r2SCAN meta-GGA gives the (111) surface of L12 Pt3Pb (space group Pm-3m) a surface energy of 1.06 J/m².
r2SCAN meta-GGA gives LaPt2Si (space group Cmcm) a magnetic moment of 0.00 μB per atom.